First-principles data

According to TASK, an O dangling bond (backed by one Si) near the interface of amorphous SiO2 on monolayer MoS2 (0.8 Å into the amorphous SiO2 from interface 2) (remark: one site in one model; includes a wider rearrangement of the stack; the same calculation in HSE06 missed its lab check) has a defect level (+1/-1) above the valence band edge of monolayer MoS$_2$ of 0.48 eV.